DFT results

RPBE//rev-vdW-DF2 run on MoBr4 on Si-terminated tetragonal MoSi2(112) in the presence of preadsorbed iodine (5.6 × 10¹⁴ atoms/cm²), 1.24 nm² of surface per periodic cell (remark: the same calculation in rev-vdW-DF2 missed its lab check on clean surfaces; the surface itself rearranges; the layer rearranges into a higher form than its reference, and a lower one may exist; the search may have missed a lower arrangement of the layer) finished: E_ad (negative = bound) = 2.81 eV